Relaxed structures from a DFT study of Nb on Ga's site in GaP (F-43m)

They can include metastable forms and reference structures, such as a clean host or a free molecule. Learned potentials proposed many of the starting structures, and made any amorphous part.

A periodic cell (Ga127NbP128, charge -1, net moment 3 μB), relaxed in HSE06:
256
Lattice="-10.9302 10.9302 10.9302 10.9302 -10.9302 10.9302 10.9302 10.9302 -10.9302" pbc="T T T"
P 12.279 9.538 -9.538
P 9.538 12.28 -9.538
Ga 10.942 8.186 -8.185
Ga 8.185 10.942 -8.185
P 6.834 6.834 -6.834
P 12.298 6.808 -6.808
P 9.561 9.562 -6.835
P 6.807 12.299 -6.808
Ga 5.469 5.47 -5.469
Ga 10.936 5.452 -5.452
Ga 8.203 8.203 -5.469
Ga 13.664 8.19 -5.463
Ga 5.451 10.936 -5.452
Ga 10.928 10.928 -5.476
Ga 8.189 13.664 -5.463
P 6.837 4.103 -4.103
P 12.298 4.087 -4.087
P 4.102 6.838 -4.103
P 9.566 6.831 -4.099
P 6.83 9.566 -4.099
P 4.086 12.298 -4.087
Ga 5.468 2.738 -2.738
Ga 10.93 2.726 -2.725
Ga 16.403 2.725 -2.724
Ga 2.738 5.469 -2.738
Ga 8.202 5.469 -2.734
Ga 13.665 5.461 -2.729
Ga 5.468 8.203 -2.734
Ga 10.932 8.198 -2.736
Ga 2.725 10.931 -2.725
Ga 8.198 10.933 -2.736
Ga 5.461 13.665 -2.729
Ga 2.724 16.404 -2.724
P 1.528 1.529 -1.529
P 6.83 1.368 -1.367
P 12.298 1.363 -1.363
P 17.77 1.364 -1.364
P 4.136 4.137 -1.37
P 9.563 4.098 -1.365
P 15.031 4.096 -1.365
P 1.367 6.83 -1.367
P 6.847 6.848 -1.368
P 12.296 6.831 -1.366
P 4.098 9.564 -1.365
P 9.568 9.569 -1.368
P 1.362 12.299 -1.363
P 6.831 12.297 -1.366
P 4.096 15.031 -1.365
P 1.364 17.77 -1.364
Nb 0.114 0.115 -0.115
Ga 5.456 0.003 -0.003
Ga 10.929 0 0
Ga 16.406 -0.002 0.002
Ga 8.194 2.733 0
Ga 13.666 2.731 0.003
Ga 19.132 2.725 0.029
Ga 2.777 2.778 0.002
Ga 0.002 5.457 -0.002
Ga 5.488 5.489 -0.001
Ga 10.93 5.465 0.001
Ga 16.391 5.467 0.004
Ga 2.733 8.195 0
Ga 8.206 8.207 0.001
Ga 0 10.929 0
Ga 5.465 10.93 0.001
Ga 2.73 13.666 0.003
Ga -0.003 16.407 0.002
Ga 5.466 16.391 0.004
Ga 2.724 19.132 0.028
P 6.826 -1.366 1.366
P 12.298 -1.362 1.362
P 17.765 -1.368 1.369
P 4.094 1.364 1.369
P 9.561 1.365 1.366
P 15.032 1.366 1.367
P 1.364 4.095 1.369
P 6.831 4.1 1.368
P 12.296 4.098 1.366
P 17.751 4.106 1.37
P -1.366 6.826 1.366
P 4.1 6.832 1.368
P 9.564 6.833 1.368
P 15.024 6.834 1.367
P 1.364 9.562 1.366
P 6.832 9.565 1.368
P -1.362 12.299 1.362
P 4.097 12.296 1.366
P 1.366 15.033 1.367
P 6.833 15.025 1.367
P -1.369 17.766 1.369
P 4.105 17.751 1.37
Ga 5.461 -2.735 2.735
Ga 10.929 -2.723 2.723
Ga 16.399 -2.727 2.727
Ga 2.724 -0.028 2.728
Ga 8.192 -0.001 2.732
Ga 13.666 0.002 2.732
Ga -0.029 2.725 2.728
Ga 5.46 2.726 2.73
Ga 10.929 2.73 2.731
Ga 16.393 2.734 2.741
Ga -2.736 5.462 2.735
Ga 2.726 5.46 2.73
Ga 8.197 5.464 2.734
Ga 13.659 5.466 2.735
Ga -0.002 8.193 2.732
Ga 5.463 8.197 2.734
Ga 10.929 8.199 2.738
Ga -2.724 10.929 2.723
Ga 2.729 10.929 2.731
Ga 8.198 10.929 2.738
Ga 0.002 13.666 2.732
Ga 5.466 13.66 2.735
Ga -2.728 16.4 2.727
Ga 2.733 16.394 2.74
P 6.832 -4.101 4.101
P 12.298 -4.083 4.083
P 4.105 -1.37 4.109
P 9.562 -1.365 4.098
P 15.029 -1.364 4.099
P 1.364 1.364 4.091
P 6.83 1.365 4.1
P 12.296 1.366 4.099
P -1.37 4.106 4.109
P 4.095 4.096 4.097
P 9.563 4.094 4.097
P 15.024 4.102 4.102
P -4.101 6.832 4.101
P 1.364 6.83 4.1
P 6.829 6.83 4.098
P 12.294 6.831 4.1
P -1.366 9.562 4.098
P 4.094 9.564 4.097
P 9.564 9.564 4.104
P -4.083 12.298 4.083
P 1.366 12.297 4.099
P 6.83 12.295 4.1
P -1.364 15.03 4.099
P 4.101 15.025 4.102
Ga 10.931 -5.442 5.442
Ga -5.442 10.932 5.442
Ga 5.467 -5.469 5.469
Ga 8.196 -2.733 5.467
Ga 13.664 -2.728 5.462
Ga 5.466 -0.004 5.469
Ga 10.929 0 5.465
Ga 2.724 2.725 5.457
Ga 8.195 2.73 5.464
Ga 13.659 2.735 5.469
Ga -5.47 5.468 5.469
Ga -0.004 5.467 5.469
Ga 5.461 5.461 5.462
Ga 10.926 5.461 5.464
Ga -2.733 8.197 5.467
Ga 2.729 8.196 5.464
Ga 8.194 8.195 5.468
Ga 13.656 8.201 5.47
Ga 0 10.929 5.465
Ga 5.461 10.926 5.464
Ga -2.728 13.665 5.462
Ga 2.734 13.659 5.469
Ga 8.2 13.657 5.47
P 6.833 -6.834 6.835
P 12.299 -6.793 6.793
P 4.101 -4.102 6.836
P 9.562 -4.099 6.83
P 1.366 -1.367 6.828
P 6.833 -1.366 6.836
P 12.295 -1.366 6.832
P -1.367 1.366 6.828
P 4.096 1.365 6.829
P 9.563 1.366 6.833
P -4.103 4.102 6.836
P 1.364 4.096 6.829
P 6.828 4.094 6.829
P 12.294 4.101 6.834
P -6.835 6.834 6.835
P -1.367 6.834 6.836
P 4.094 6.828 6.829
P 9.56 6.821 6.825
P -4.099 9.562 6.83
P 1.366 9.564 6.833
P 6.821 9.561 6.825
P 12.294 9.562 6.836
P -6.794 12.3 6.793
P -1.367 12.295 6.832
P 4.1 12.295 6.834
P 9.561 12.295 6.836
Ga 10.928 -8.153 8.153
Ga 8.2 -5.47 8.204
Ga 5.466 -2.735 8.201
Ga 10.93 -2.736 8.197
Ga 2.73 -0.003 8.194
Ga 8.199 -0.001 8.2
Ga -0.003 2.731 8.194
Ga 5.461 2.729 8.195
Ga 10.927 2.736 8.2
Ga -2.735 5.466 8.201
Ga 2.729 5.461 8.195
Ga 8.189 5.463 8.196
Ga -5.471 8.201 8.204
Ga -0.002 8.199 8.2
Ga 5.463 8.19 8.196
Ga 10.901 8.202 8.206
Ga -8.153 10.929 8.153
Ga -2.736 10.93 8.197
Ga 2.735 10.928 8.2
Ga 8.202 10.902 8.206
P 9.561 -6.836 9.566
P 6.83 -4.1 9.566
P 4.097 -1.366 9.564
P 9.564 -1.369 9.565
P 1.362 1.363 9.562
P 6.831 1.366 9.564
P -1.367 4.098 9.564
P 4.087 4.087 9.562
P 9.563 4.103 9.564
P -4.101 6.83 9.566
P 1.366 6.831 9.564
P 6.807 6.808 9.562
P 9.538 9.539 9.581
P -6.836 9.562 9.566
P -1.369 9.565 9.565
P 4.102 9.564 9.564
Ga 2.729 -2.731 10.931
Ga 8.198 -2.737 10.931
Ga 0 0 10.931
Ga 5.465 -0.001 10.93
Ga -2.731 2.73 10.931
Ga 2.725 2.726 10.93
Ga 8.198 2.736 10.928
Ga -0.001 5.465 10.93
Ga 5.452 5.452 10.924
Ga -2.738 8.199 10.931
Ga 2.735 8.198 10.928
Ga 8.185 8.186 10.918
P 1.364 -1.365 12.299
P 6.832 -1.368 12.296
P -1.366 1.365 12.299
P 4.098 1.365 12.297
P 1.364 4.098 12.297
P 6.831 4.1 12.294
P -1.369 6.833 12.296
P 4.099 6.831 12.294
Ga 5.463 -2.733 13.663
Ga 2.733 0 13.666
Ga -0.001 2.733 13.666
Ga 5.468 2.734 13.658
Ga -2.734 5.463 13.663
Ga 2.734 5.469 13.658
P 4.1 -1.368 15.029
P 1.367 1.368 15.031
P -1.368 4.1 15.029
P 4.102 4.103 15.023
Ga 0.002 0.003 16.404
Ga 2.738 2.738 16.392

A periodic cell (Ga127NbP128, charge -1, net moment 1 μB), relaxed in HSE06:
256
Lattice="-10.9302 10.9302 10.9302 10.9302 -10.9302 10.9302 10.9302 10.9302 -10.9302" pbc="T T T"
Ga 10.953 8.188 -8.179
Ga 8.188 10.953 -8.179
P 6.834 6.834 -6.832
P 12.299 6.813 -6.805
P 9.563 9.563 -6.829
P 6.813 12.3 -6.805
Ga 5.468 5.469 -5.468
Ga 10.932 5.454 -5.451
Ga 8.202 8.203 -5.468
Ga 5.454 10.933 -5.451
P 6.832 4.1 -4.1
P 12.297 4.089 -4.089
P 4.1 6.833 -4.1
P 9.562 6.83 -4.096
P 6.83 9.563 -4.096
P 4.089 12.297 -4.089
Ga 10.93 2.726 -2.726
Ga 8.198 5.465 -2.732
Ga 13.665 5.461 -2.728
Ga 5.465 8.199 -2.732
Ga 10.93 8.197 -2.733
Ga 2.726 10.931 -2.727
Ga 8.196 10.931 -2.733
Ga 5.46 13.665 -2.728
P 1.4 1.4 -1.395
P 6.825 1.365 -1.367
P 12.299 1.363 -1.363
P 4.108 4.109 -1.368
P 9.562 4.096 -1.365
P 15.032 4.096 -1.365
P 6.834 6.835 -1.365
P 12.296 6.83 -1.365
P 4.096 9.563 -1.365
P 9.564 9.565 -1.366
P 1.362 12.299 -1.363
P 6.83 12.297 -1.366
P 4.095 15.032 -1.365
Nb -0.001 0 0
Ga 5.452 0 0
Ga 10.93 0 0
Ga 16.407 0 0
Ga 2.74 2.741 -0.004
Ga 8.192 2.73 -0.002
Ga 13.667 2.73 0.002
Ga -0.001 5.453 0
Ga 5.468 5.469 -0.002
Ga 10.93 5.463 0
Ga 2.729 8.193 -0.002
Ga 8.199 8.2 0
Ga -0.001 10.93 0
Ga 5.462 10.93 0
Ga 2.729 13.668 0.002
Ga -0.001 16.407 0
P 6.825 -1.365 1.367
P 12.299 -1.363 1.364
P 17.767 -1.363 1.371
P 4.092 1.363 1.371
P 9.56 1.363 1.364
P 15.034 1.365 1.367
P 1.362 4.093 1.371
P 6.828 4.096 1.366
P 12.297 4.096 1.365
P -1.366 6.826 1.367
P 4.095 6.828 1.366
P 9.563 6.83 1.366
P 1.362 9.561 1.364
P 6.83 9.564 1.366
P -1.364 12.299 1.364
P 4.096 12.298 1.365
P 1.364 15.034 1.367
P -1.363 17.767 1.371
Ga 5.462 -2.733 2.738
Ga 10.93 -2.726 2.727
Ga 16.402 -2.725 2.729
Ga 8.193 -0.001 2.733
Ga 13.667 0.001 2.733
Ga 5.457 2.725 2.729
Ga 10.929 2.726 2.727
Ga 16.397 2.733 2.738
Ga -2.734 5.463 2.738
Ga 2.724 5.458 2.73
Ga 8.194 5.461 2.728
Ga 13.661 5.465 2.733
Ga -0.002 8.193 2.733
Ga 5.46 8.195 2.728
Ga 10.929 8.197 2.734
Ga -2.727 10.931 2.727
Ga 2.726 10.93 2.727
Ga 8.196 10.929 2.734
Ga 0 13.667 2.733
Ga 5.465 13.662 2.733
Ga -2.726 16.402 2.73
Ga 2.732 16.397 2.738
Ga 2.741 -0.023 2.751
Ga -0.024 2.742 2.751
P 6.832 -4.1 4.101
P 12.297 -4.089 4.089
P 4.116 -1.37 4.125
P 9.563 -1.365 4.098
P 15.03 -1.366 4.101
P 1.366 1.367 4.102
P 6.83 1.365 4.101
P 12.297 1.365 4.098
P -1.37 4.117 4.125
P 4.095 4.096 4.098
P 9.562 4.089 4.089
P 15.027 4.1 4.101
P -4.101 6.833 4.101
P 1.365 6.831 4.101
P 6.826 6.827 4.092
P 12.297 6.83 4.097
P -1.366 9.563 4.098
P 4.089 9.563 4.089
P 9.563 9.564 4.098
P -4.09 12.297 4.089
P 1.365 12.297 4.098
P 6.83 12.297 4.097
P -1.366 15.03 4.101
P 4.1 15.027 4.101
Ga 5.468 -5.469 5.469
Ga 2.736 -2.737 5.474
Ga 8.199 -2.734 5.467
Ga 13.663 -2.731 5.464
Ga -0.001 0 5.461
Ga 5.475 -0.002 5.479
Ga 10.93 0 5.465
Ga -2.738 2.737 5.474
Ga 2.727 2.728 5.462
Ga 8.196 2.731 5.464
Ga 13.66 2.733 5.467
Ga -5.469 5.469 5.469
Ga -0.003 5.476 5.479
Ga 5.461 5.462 5.462
Ga 10.927 5.454 5.451
Ga -2.734 8.2 5.467
Ga 2.73 8.197 5.464
Ga 8.192 8.193 5.457
Ga -0.001 10.93 5.465
Ga 5.454 10.928 5.452
Ga -2.732 13.664 5.464
Ga 2.733 13.661 5.467
P 6.834 -6.834 6.833
P 4.103 -4.103 6.839
P 9.564 -4.1 6.829
P 1.366 -1.366 6.833
P 6.84 -1.367 6.841
P 12.295 -1.367 6.832
P -1.367 1.366 6.833
P 4.099 1.367 6.834
P 9.564 1.367 6.832
P -4.104 4.103 6.839
P 1.366 4.1 6.834
P 6.829 4.097 6.83
P 12.295 4.1 6.829
P -1.368 6.841 6.842
P 4.097 6.83 6.83
P 9.56 6.813 6.805
P -4.101 9.565 6.829
P 1.366 9.565 6.833
P 6.813 9.561 6.806
P -1.368 12.295 6.833
P 4.099 12.296 6.829
Ga 8.205 -5.472 8.201
Ga 13.663 -5.467 8.193
Ga 5.469 -2.735 8.202
Ga 10.931 -2.737 8.198
Ga 2.733 -0.001 8.197
Ga 8.203 -0.001 8.204
Ga -0.002 2.733 8.197
Ga 5.464 2.732 8.198
Ga 10.929 2.737 8.198
Ga -2.736 5.47 8.202
Ga 2.731 5.465 8.198
Ga 8.197 5.467 8.193
Ga 13.654 5.472 8.201
Ga -5.473 8.205 8.201
Ga -0.001 8.204 8.204
Ga 5.467 8.197 8.193
Ga 10.906 8.188 8.18
Ga -2.738 10.931 8.198
Ga 2.736 10.929 8.198
Ga 8.188 10.908 8.18
Ga -5.468 13.663 8.193
Ga 5.472 13.655 8.201
P 9.529 9.53 9.536
P 9.567 -6.837 9.56
P 6.834 -4.102 9.565
P 12.295 -4.104 9.563
P 4.099 -1.366 9.565
P 9.567 -1.369 9.567
P 1.365 1.365 9.564
P 6.833 1.367 9.565
P -1.367 4.1 9.565
P 4.095 4.095 9.565
P 9.565 4.104 9.563
P -4.103 6.834 9.565
P 1.367 6.834 9.565
P 6.821 6.821 9.562
P 12.292 6.837 9.56
P -6.838 9.567 9.56
P -1.37 9.567 9.567
P 4.103 9.565 9.563
P 6.837 12.293 9.56
Ga 8.189 -8.19 10.935
Ga 5.461 -5.461 10.933
Ga 2.73 -2.731 10.931
Ga 8.2 -2.738 10.932
Ga -0.001 0 10.93
Ga 5.467 0 10.93
Ga -2.731 2.73 10.931
Ga 2.73 2.731 10.93
Ga 8.2 2.737 10.929
Ga -5.462 5.461 10.933
Ga -0.001 5.467 10.93
Ga 5.461 5.461 10.928
Ga -8.191 8.189 10.935
Ga -2.738 8.2 10.932
Ga 2.737 8.2 10.929
Ga 8.189 8.189 10.926
P 9.529 -9.53 12.325
P 6.821 -6.822 12.299
P 4.095 -4.095 12.296
P 1.365 -1.365 12.297
P 6.833 -1.368 12.296
P -1.366 1.365 12.297
P 4.099 1.366 12.296
P -4.096 4.095 12.296
P 1.366 4.1 12.296
P 6.834 4.102 12.296
P -6.823 6.821 12.299
P -1.368 6.834 12.295
P 4.101 6.834 12.296
P -9.531 9.53 12.325
Ga 5.464 -2.732 13.663
Ga 2.733 0.001 13.664
Ga 0 2.733 13.664
Ga 5.469 2.735 13.659
Ga -2.732 5.465 13.663
Ga 2.735 5.47 13.659
P 4.099 -1.367 15.027
P 1.366 1.366 15.028
P -1.368 4.1 15.027
P 4.103 4.103 15.022
Ga 2.727 -2.728 16.399
Ga -0.001 0 16.4
Ga 5.475 0.002 16.382
Ga -2.728 2.728 16.399
Ga 2.736 2.737 16.387
Ga 0.002 5.476 16.382
P 4.116 1.369 17.736
P 1.369 4.117 17.736
P 4.095 -4.096 17.763
P 1.366 -1.367 17.759
P -1.368 1.367 17.759
Ga 2.741 0.023 19.11
Ga 0.023 2.742 19.11

A periodic cell (Ga127NbP128, charge +1, net moment 1 μB), relaxed in DD-r2SCAN (10.7% exact exchange):
256
Lattice="-10.8878 10.8878 10.8878 10.8878 -10.8878 10.8878 10.8878 10.8878 -10.8878" pbc="T T T"
Ga 10.865 8.131 -8.123
Ga 8.13 10.865 -8.123
P 6.803 6.803 -6.802
P 12.252 6.793 -6.786
P 9.522 9.522 -6.785
P 6.793 12.252 -6.786
Ga 5.441 5.441 -5.442
Ga 10.881 5.434 -5.431
Ga 8.156 8.157 -5.428
Ga 5.433 10.882 -5.431
P 6.803 4.082 -4.082
P 12.249 4.079 -4.078
P 4.081 6.804 -4.082
P 9.525 6.801 -4.075
P 6.801 9.525 -4.075
P 4.078 12.25 -4.078
Ga 10.886 2.719 -2.719
Ga 16.323 2.728 -2.729
Ga 8.163 5.44 -2.717
Ga 13.607 5.444 -2.72
Ga 5.439 8.164 -2.717
Ga 10.886 8.164 -2.716
Ga 2.718 10.887 -2.719
Ga 8.163 10.886 -2.716
Ga 5.444 13.608 -2.72
Ga 2.728 16.324 -2.729
P 6.806 1.36 -1.362
P 12.248 1.359 -1.36
P 4.082 4.082 -1.367
P 9.526 4.081 -1.36
P 14.969 4.082 -1.36
P 6.802 6.802 -1.36
P 12.248 6.804 -1.359
P 4.08 9.527 -1.36
P 9.525 9.526 -1.358
P 1.359 12.249 -1.36
P 6.803 12.249 -1.359
P 4.082 14.97 -1.36
Nb -0.001 0 0
Ga 5.454 0 0
Ga 10.887 0 0
Ga 16.321 0 0
Ga 2.745 2.745 0.028
Ga 8.167 2.721 0.001
Ga 13.607 2.721 -0.001
Ga 5.444 5.445 0.005
Ga 10.887 5.442 0
Ga -0.001 5.454 0
Ga 2.72 8.168 0.001
Ga 8.164 8.164 0.001
Ga -0.001 10.888 0
Ga 5.442 10.888 0
Ga 2.72 13.608 -0.001
Ga -0.001 16.321 0
P 1.387 -1.388 1.422
P 6.806 -1.36 1.362
P 12.248 -1.36 1.361
P 17.683 -1.36 1.364
P -1.388 1.388 1.421
P 4.091 1.36 1.365
P 9.526 1.36 1.361
P 14.968 1.36 1.362
P 1.359 4.092 1.364
P 6.805 4.082 1.36
P 12.248 4.081 1.36
P -1.361 6.807 1.362
P 4.082 6.806 1.36
P 9.526 6.804 1.359
P 1.359 9.527 1.36
P 6.803 9.527 1.359
P -1.36 12.249 1.36
P 4.08 12.249 1.36
P 1.36 14.969 1.362
P -1.36 17.684 1.365
Ga 5.447 -2.717 2.724
Ga 10.886 -2.719 2.719
Ga 16.323 -2.728 2.729
Ga 8.168 0.002 2.724
Ga 13.607 -0.002 2.724
Ga 5.452 2.728 2.729
Ga 10.888 2.719 2.719
Ga 16.327 2.717 2.724
Ga -2.718 5.448 2.724
Ga 8.167 5.444 2.72
Ga 13.612 5.44 2.717
Ga 2.728 5.452 2.729
Ga 0.001 8.168 2.724
Ga 5.444 8.168 2.72
Ga 10.889 8.164 2.716
Ga -2.719 10.887 2.719
Ga 2.718 10.889 2.719
Ga 8.163 10.89 2.716
Ga -0.002 13.607 2.724
Ga 5.439 13.612 2.717
Ga -2.729 16.324 2.729
Ga 2.717 16.328 2.724
Ga 2.756 0.023 2.765
Ga 0.022 2.757 2.765
P 6.803 -4.082 4.083
P 12.249 -4.079 4.078
P 4.094 -1.365 4.102
P 9.527 -1.36 4.083
P 14.968 -1.361 4.086
P 1.365 1.366 4.103
P 6.806 1.361 4.086
P 12.248 1.36 4.083
P -1.365 4.095 4.102
P 4.084 4.085 4.086
P 9.525 4.079 4.078
P 14.971 4.082 4.083
P -4.082 6.804 4.083
P 1.361 6.807 4.086
P 6.803 6.804 4.079
P 12.25 6.801 4.075
P -1.361 9.527 4.083
P 4.078 9.526 4.078
P 9.526 9.527 4.075
P -4.079 12.25 4.078
P 1.36 12.248 4.083
P 6.801 12.25 4.075
P -1.362 14.969 4.086
P 4.081 14.972 4.083
Ga 5.441 -5.441 5.442
Ga 8.164 -2.719 5.442
Ga 13.606 -2.723 5.446
Ga 10.887 0 5.444
Ga 8.168 2.723 5.446
Ga 13.61 2.719 5.442
Ga -5.442 5.441 5.442
Ga 5.446 5.447 5.446
Ga 10.893 5.434 5.431
Ga -2.72 8.165 5.442
Ga 2.722 8.169 5.446
Ga 8.166 8.166 5.431
Ga -0.001 10.888 5.444
Ga 5.433 10.894 5.431
Ga -2.723 13.607 5.446
Ga 2.719 13.611 5.442
Ga 2.721 -2.722 5.457
Ga -0.001 0 5.46
Ga 5.453 0.006 5.457
Ga -2.722 2.722 5.457
Ga 2.73 2.731 5.46
Ga 0.005 5.454 5.457
P 6.803 -6.803 6.802
P 4.083 -4.084 6.809
P 9.526 -4.081 6.802
P 1.361 -1.361 6.813
P 6.808 -1.362 6.81
P 12.248 -1.361 6.805
P -1.362 1.361 6.813
P 4.086 1.363 6.812
P 9.527 1.361 6.805
P -4.085 4.084 6.809
P 1.362 4.087 6.813
P 6.805 4.084 6.805
P 12.248 4.081 6.802
P -6.804 6.803 6.802
P -1.362 6.809 6.81
P 4.083 6.806 6.805
P 9.523 6.793 6.786
P -4.082 9.527 6.802
P 1.36 9.527 6.805
P 6.793 9.523 6.786
P -1.361 12.248 6.805
P 4.08 12.249 6.802
Ga 10.91 8.131 8.123
Ga 8.13 10.91 8.123
Ga 8.159 -5.436 8.159
Ga 13.605 -5.44 8.164
Ga 5.443 -2.72 8.168
Ga 10.886 -2.719 8.164
Ga 2.723 0.002 8.172
Ga 8.168 0.001 8.169
Ga 0.001 2.724 8.172
Ga 5.448 2.724 8.171
Ga 10.889 2.719 8.164
Ga -2.721 5.444 8.168
Ga 2.724 5.448 8.171
Ga 8.17 5.44 8.164
Ga -5.436 8.159 8.159
Ga 0 8.169 8.169
Ga 5.439 8.17 8.164
Ga -2.72 10.886 8.164
Ga 2.719 10.889 8.164
Ga -5.44 13.605 8.164
P 9.528 -6.796 9.523
P 6.805 -4.082 9.528
P 12.248 -4.081 9.526
P 4.084 -1.361 9.529
P 9.528 -1.361 9.527
P 1.362 1.362 9.529
P 6.807 1.361 9.528
P -1.362 4.084 9.529
P 4.085 4.086 9.528
P 9.527 4.081 9.526
P -4.082 6.805 9.528
P 1.36 6.807 9.528
P 6.805 6.805 9.521
P 12.247 6.796 9.523
P -6.797 9.528 9.523
P -1.362 9.528 9.528
P 4.08 9.528 9.526
P 9.5 9.5 9.466
P 6.796 12.248 9.523
Ga 8.142 -8.143 10.86
Ga 5.442 -5.443 10.883
Ga 2.723 -2.723 10.887
Ga 8.166 -2.72 10.887
Ga -0.001 0 10.888
Ga 5.445 0 10.888
Ga -2.724 2.723 10.887
Ga 2.723 2.724 10.889
Ga 8.166 2.72 10.889
Ga -5.444 5.443 10.883
Ga -0.001 5.446 10.888
Ga 5.442 5.443 10.892
Ga -8.143 8.143 10.86
Ga 8.142 8.143 10.915
Ga -2.721 8.167 10.887
Ga 2.719 8.167 10.889
P 4.085 -4.086 12.248
P 1.362 -1.362 12.246
P 6.807 -1.361 12.247
P -1.363 1.362 12.246
P 4.084 1.361 12.247
P -4.086 4.086 12.248
P 1.361 4.084 12.247
P 6.805 4.082 12.248
P -1.362 6.807 12.248
P 4.081 6.805 12.248
P 6.805 -6.805 12.255
P -6.806 6.805 12.255
Ga 5.448 -2.724 13.605
Ga 2.723 -0.002 13.604
Ga -0.002 2.724 13.604
Ga 5.443 2.72 13.608
Ga -2.725 5.448 13.605
Ga 2.72 5.444 13.608
P 4.086 -1.363 14.963
P 1.361 1.361 14.963
P -1.363 4.087 14.963
P 4.084 4.084 14.967
Ga 2.73 -2.731 16.316
Ga -0.001 0 16.316
Ga 5.453 -0.006 16.319
Ga -2.732 2.731 16.316
Ga 2.721 2.721 16.319
Ga -0.006 5.454 16.319
P 1.365 -1.366 17.673
P -1.366 1.366 17.673
P 4.094 1.365 17.674
P 1.364 4.095 17.674
Ga 2.756 -0.023 19.011
Ga -0.023 2.757 19.011
P 1.387 1.388 20.354
